Calculated properties

amorphous multicomponent oxide with In, Ga and Zn cations in a mole ratio of 1:4:1, O atom (bonded to 3 Ga; 2.10 Å from the defect) at an O vacancy holding one H (charge -1; as H on metal; the missing O was bonded to 3 Ga; nearest metals Ga at 1.7 Å, Ga at 1.7 Å, Ga at 1.7 Å, Ga at 3.5 Å and Ga at 3.7 Å) by HSE06 on r2SCAN geometries (remark: such values missed their lab check; a learned potential made the glass; metals trap two of the electrons, and in HSE06 such forms are almost never as stable as charge +1) => ¹⁷O quadrupole coupling constant (C_Q) 6.48 MHz
MgZn7Se8 [F-43m, #216], Sr on the Zn site, chemically ordered alloy, 4b site, 4 Se neighbors, mean bond length 2.47 Å by r2SCAN => Bader charge on Sr for defect charge state q = 0 1.49 e
amorphous LaAlO3 network, reaction La-O + H2 → La-H + H-O of one molecule with one La-O bond, single reaction site chosen for low E_product, 2.22 Å bond, first shell of attacked La: 6 O, of leaving O: 3 La, θ at O = 118° and 127° relative to the bond by r2SCAN+rVV10 (remark: barely checked against measurements; a learned potential made the glass; probably about 0.2 eV too low, to judge by coupled cluster on molecules; the search is unsure in glasses with a metal; the attacked bond doesn't fully break) => barrier height ΔE‡ relative to the infinitely separated molecule and glass 0.54 eV, activation barrier ΔE‡ referenced to the molecule's most stable precursor state at the bond 0.48 eV
an α-In2Se3-type monolayer of Ga2S2Se (S-Ga-S-Ga-Se from the bottom), relaxed from a polar start, fourfold metal below and sixfold above by r2SCAN+rVV10 (remark: not checked against measurements) => thickness measured from the bottom atomic plane to the top atomic plane 5.99 Å, height of the middle anion above the metals' mean 0.337 Å, 2D polarization Pz (+z upward, normal to the layers) -11.45 pC/m, electrostatic potential step ΔV (upper minus lower vacuum) -1.293 V
Si(OEt)4 adsorbed on bare hexagonal La2O3(0001), not dissociated, surface concentration 0.83E14 cm-2 by HSE06-D3//r2SCAN+rVV10 (remark: not checked against measurements) => E_slab+ads − E_slab − E_ads,free -2.86 eV
β-Si3N4(10-10) with NH2 and NH coverages of 4.5 and 4.5 nm⁻², band of the scissor of NH2 bonded to Si (4 modes per cell) at the reacting site after the step N-H* + HfCl4 → N-HfCl3* + HCl, 1.3 nm² per periodic cell by PBEsol (remark: not checked against measurements; the product may have lower forms) => out-of-plane IR intensity per cell 45 km/mol
Al3Zr [I4/mmm, #139], N interstitial paired with a missing Al atom, Al vacancy at Wyckoff 4c, D0_23 structure by r2SCAN + defect scattering theory (remark: not checked against measurements) => isotropic average of the dilute-limit defect resistivity per at.% 28.2 μΩ cm per at.%, dilute-limit defect resistivity per at.% for current along a 16.8 μΩ cm per at.%, residual resistivity increase per at.% of defects along [001], dilute limit 50.9 μΩ cm per at.%
N diffusion along the Σ5 (001) twist grain boundary in bcc Mo by RPBE (remark: the same calculation in r2SCAN missed its lab check) => N_i migration barrier, [310] direction 1.57 eV, N_i migration barrier, [-130] direction 1.57 eV
ZrSiO4 [I41/amd], interstitial Ag by DD-RSH-CAM => shortest Ag–O separation, defect charge +3 1.90 Å, shortest Ag–O separation, defect charge +2 2.01 Å, shortest Ag–O separation, defect charge +1 2.12 Å, shortest Ag–O separation, defect charge 0 2.14 Å, shortest Ag–O separation, defect charge -1 2.25 Å
Al(CH3)2Cl* dissociation to Al(CH3)2* + Cl* on the (110) face of Al-terminated Al3Ta carrying 3.6 N(CH3)2 per nm², slab cell with a surface area of 1.4 nm² by harmonic transition-state theory on RPBE//rev-vdW-DF2 (remark: the layer rearranges into a higher form than its reference, and a lower one may exist; may be too fast, as any rise to the separated fragments isn't counted; the reactant is unbound in this method, so this means little) => log10 k_fwd (s⁻¹) at 200 °C 9.0, log10 k_fwd (s⁻¹) at 300 °C 9.8, log10 k_fwd (s⁻¹) at 400 °C 10.4
amorphous Ta3N5, reaction Ta-N + HBr → Ta-Br + H-N of one molecule with one Ta-N bond, at one 2.04 Å bond picked as typical, with the attacked Ta bonded to 5 N, and the leaving N to 4 Ta at angles of 97°, 98° and 140° to the bond, before the molecule comes by r2SCAN+rVV10 (remark: a learned potential made the glass) => QTAIM charge of the attacked Ta center 2.53 e, Bader charge q(N) of the leaving atom -1.60 e
O-deficient orthorhombic Pca2_1 ZrO2 with uncompensated vacancies on 3.12% of the O sites, (001) film, in-plane strain -2% (biaxial), Zr32O62 cell, uniform P → −P path via the tetragonal structure by r2SCAN (remark: the same calculation in r2SCAN+rVV10 missed its lab check; real films switch at far lower fields) => Ec,int from the path's maximum slope, forward direction 11.1 MV/cm, intrinsic coercive field from max. dE/dP along the path, backward switching 10.9 MV/cm
bimolecular gas-phase exchange IrCl3 + SiH2Cl2 → IrHCl2 + SiHCl3 by transition-state theory with Eckart tunneling on ωB97M-V//ωB97X-D3(BJ) (remark: not checked against measurements; overstated, as the saddle lies below the reactants; strong spin-orbit coupling is left out) => log10 of the high-pressure-limit rate constant (cm³ molecule⁻¹ s⁻¹) at 100 °C -9.6, log10 of the high-pressure-limit rate constant (cm³ molecule⁻¹ s⁻¹) at 200 °C -9.6, log10 of the high-pressure-limit rate constant (cm³ molecule⁻¹ s⁻¹) at 300 °C -10.2, log10 of the high-pressure-limit rate constant (cm³ molecule⁻¹ s⁻¹) at 400 °C -10.9
Si4O5N2-on-silicon system with (001) substrate orientation, added F atom (bonded to 1 Si at 1.62 Å; 0.6 Å into the Si from the interface) at a regular Si-Si bond with added F (charge 0; spin moment 1 μB; 0.9 Å into the Si from the interface) in a stack by PBEsol ΔSCF on HSE06 geometries (remark: atoms' shifts narrowly missed their lab check; one small model of the interface; the mean of any spin-split line; a bond of the stack has broken) => F 1s BE (vs. Si VBM, calibrated to one measured peak) 685.65 eV
(10-14) MnCl2, reaction Mn(SCH3)* + Cl* → Mn vacancy + MnCl(SCH3)(g) at a top Mn atom (originally bonded to 5 Cl), 1.58 nm² slab cell by HSE06-D3(BJ)//r2SCAN+rVV10 (remark: not checked against measurements) => E_des(etch product) 3.45 eV
pre-reactive complex for the oxidative addition reaction Mo(CH2CHCHCH2)2 + Si2H6 → Mo(CH2CHCHCH2)2(SiH3)2 in the gas phase, triplet spin state by PW6B95-D3(BJ)//ωB97X-D3(BJ) (remark: not checked against measurements) => H_rel (298 K, separated reactants as zero) -53.1 kJ mol⁻¹
interstitial O near the a-HfO2/a-Al2O3 interface, a-HfO2, 3.2 Å from interface 2, neighbours 1 Al + 1 Hf + 1 O at q = +2, 1 Al + 2 Hf at q = -2 by HSE06 (remark: one site in one model) => total spin moment in charge state 0 0.00 μ_B, closest-neighbor bond length of the O atom, to another O, charge state 0 1.418 Å, net atomic charge on the O atom from IAO population analysis, charge state 0 -0.42 e
clean Cu(100) surface, surface Cu atom (bonded to 8 Cu, and to 2 C of the adsorbate; level with the adsorbate-free surface's top heavy atom; one of 2 alike) beside intact adsorbed aniline, 0.99 nm⁻² coverage by RPBE ΔSCF on r2SCAN+rVV10 geometries (remark: its lab check passed, but had no case like this) => Cu 2p3/2 BE (vs. EF, one-point calibration to experiment) 932.77 eV, ΔEB(Cu 2p3/2) relative to the substrate line -0.04 eV
Si0.5Ge0.5(100)-(2×1):Cl with one Cl per dimer atom, Hf atom (bonded to 4 N, and to Cl of the surface) of intact adsorbed Hf(NMe2)4, 0.82 nm⁻² coverage by r2SCAN on r2SCAN+rVV10 geometries (remark: one random arrangement of the alloy; at best metastable, as a reacted form is lower) => ground-state Bader charge of Hf 2.32 e, net Bader charge of the core-ionized hafnium atom, core-hole charge included 2.30 e, adsorbate's uptake of Bader electrons in response to core ionisation (overstates the charge transfer) 0.20
SiH2I on the Si-terminated RhSi(011) surface (MnP type, axes b < a < c) with a precoverage of 20.2 Rh per nm², slab cell with a surface area of 1.58 nm² by RPBE//rev-vdW-DF2 (remark: the same calculation in rev-vdW-DF2 missed its lab check on clean surfaces; an adsorbed state may be short-lived) => reaction energy to form it from the gases SiH4, HI and H2 -2.97 eV, change in adsorption energy relative to the clean surface (positive = weaker binding) -1.51 eV
amorphous Al2O3 on an amorphous InGaZn4O7 substrate, Al atom (bonded to 5 O at 1.75 to 2.08 Å; bonded to the added O; 2.1 Å into the amorphous Al2O3 from the interface) at interstitial O (charge -2; 0.3 Å into the amorphous Al2O3 from the interface) in a stack by PBEsol ΔSCF on HSE06 geometries (remark: atoms' shifts narrowly missed their lab check; one small model of the interface; includes a wider rearrangement of the stack; atoms move off their sites; the frozen core made Al's shifts 12% off in test molecules) => Al 2p chemical shift relative to the same atom in the absence of the defect -1.35 eV, initial-state contribution to the Al 2p core-level shift relative to the same atom without the defect -1.33 eV, final-state term of ΔEB(Al 2p) relative to the same atom in the defect-free model -0.02 eV
(110) CuCl, top Cu atom (originally bonded to 3 Cl) carrying 1 OiPr (the surface has 1 Cl fewer), 1.60 nm² slab cell by r2SCAN+rVV10 (remark: the whole slab distorted, so it may not be the real surface) => Bader partial charge on the copper atom 0.64 e, total ligand charge from Bader analysis -0.58 e, outward displacement of the Cu atom -0.27 Å, minimum bond length of the Cu atom to the surface 2.14 Å, number of bonds still linking the Cu atom to the surface 1
ZrCp(NMe2)3 adsorbed on hydroxylated monoclinic ZrO2(-111), with 4.5 bridging OH per nm², not dissociated, surface concentration 0.75E14 cm-2 by r2SCAN+rVV10 (remark: partly dissociated, with a bond stretched by over 18%; a bond of the surface opens) => adsorbate charge state from Bader charge analysis (net charge, electron gain negative) 0.05 e, vacuum-level change caused by the adsorbate 0.15 eV
clean anatase TiO2(001), etch step CH3F(g) → CH3 (on 1 O) + F (on 1 Ti), with the surface's Ti-O parted (CH3F breaking its C-F bond), 1.28 nm² slab cell by RPBE//r2SCAN+rVV10 (remark: not checked against measurements; a higher saddle may lie on the way; the saddle covers only a later part of the step; the saddle covers only part of the step; the surface is metastable, as it has a lower form) => Ea,rev 3.01 eV
amorphous multicomponent oxide with In, Ga and Zn cations in a mole ratio of 1:1:2, O atom (neighbours Ga at 1.94 Å (which has 4 O), In at 2.10 Å (5 O), In at 2.16 Å (6 O); 1.68 Å from the defect) at an O vacancy (charge +2; the missing O was bonded to 4 In; nearest metals In at 2.3 Å, In at 2.4 Å, In at 2.4 Å, Zn at 2.8 Å and In at 3.3 Å) by HSE06 on r2SCAN geometries (remark: such values missed their lab check; a learned potential made the glass; includes a lasting rearrangement of the glass; the sign means little, as η is near 1) => ¹⁷O quadrupole coupling constant (C_Q) 2.93 MHz, asymmetry parameter η of the electric field gradient tensor 0.81
a single Rh adatom on bare GaAs(110) by rev-vdW-DF2 (remark: the same calculation in r2SCAN+rVV10 missed its lab check on barriers; it lies within the top layers, so is no ordinary adatom; the saddle lies beneath the surface) => ΔE_hop, second easiest direction 1.066 eV
HfZrO4 [Pc], C on O's site, on the O site with 1 Hf + 2 Zr neighbours at a mean 2.11 Å, net spin 0 μB at charge 0 and 1 μB at charge -1, in a metastable form at charge -1 by HSE06 (remark: one charge is never the lowest (negative U)) => ΔQ in the one-dimensional configuration coordinate diagram (0/-1) 5.62 amu^½ Å, maximum atomic displacement between charge states 0 and -1 0.65 Å
BP [F-43m], cleavage on the (100) plane, cut between atomic planes 1.13 Å apart, with P outermost on one side and B on the other by r2SCAN (remark: on a k-mesh that may miss the band edges) => theoretical energy gap Eg with the separation across the cleavage plane rigidly increased by 0.15 Å 1.24 eV, theoretical energy gap Eg with the separation across the cleavage plane rigidly increased by 0.3 Å 0.88 eV, theoretical energy gap Eg with the separation across the cleavage plane rigidly increased by 0.45 Å 0.38 eV, theoretical energy gap Eg with the separation across the cleavage plane rigidly increased by 0.6 Å 0.00 eV, theoretical energy gap Eg with the separation across the cleavage plane rigidly increased by 0.8 Å 0.00 eV, theoretical energy gap Eg with the separation across the cleavage plane rigidly increased by 1.05 Å 0.00 eV
fully passivated Si(100)-2×1 with one OH on each dimer atom along one side of the row and one H on each along the other, band of the symmetric Mo-O stretch of O bonded to Mo (one mode per cell) at the reacting site before the step O-H* + O-MoO2Cl* → (O)2MoO2* + HCl (earlier: MoO2Cl2 binds at O-H and loses Cl as HCl), 1.2 nm² per periodic cell by PBEsol (remark: not checked against measurements; another conformer than in r2SCAN+rVV10) => out-of-plane IR intensity per cell 0.2 km/mol
interstitial H at the interface between SiO2 and Si0.5Ge0.5(001) strained to the Si lattice, 0.4 Å into the amorphous SiO2 from interface 2, bonded to 1 Si at charge +1, bonded to 1 Si at charge -1, Fermi level at the VBM of Si0.5Ge0.5, against H2 molecules by HSE06 (remark: one site in one model; its rebonding leaves an atom further out short of a bond; not checked against measurements) => formation energy (q = 0) 1.34 eV
amorphous InGaZnO4 of low density (5.24 g/cm³), O atom (of a hydroxyl; neighbours In at 2.13 Å (which has 5 O), In at 2.19 Å (6 O); H at 0.987 Å; 0.99 Å from the defect) at interstitial H (charge +1; as a hydroxyl; nearest metals In at 2.6 Å, In at 2.6 Å, In at 2.9 Å, Ga at 3.1 Å and In at 3.1 Å), 1 eV broadening, energy scale calibrated to ZnO's measured peak by r2SCAN with a full core hole (remark: such values missed their lab check; a learned potential made the glass) => O K-edge absorption onset at a cross section of 0.25 Mb 532.77 eV, centroid energy of the O K-edge absorption spectrum between 528 and 548 eV 539.19 eV, O K-edge XANES peak energy (peak 1 of 2) 535.8 eV, O K-edge XAS peak position (peak 2 of 2) 538.7 eV
W2C [P-31m], F trapped at a vacancy of W, F next to 3 W and 1 C, including the vacancy's formation, F taken from F2 gas, removed W referred to the pure element by r2SCAN (remark: not checked against measurements) => energy of solution ΔE_sol (ZPE not included) -0.66 eV, solution energy E_sol including zero-point energy -0.64 eV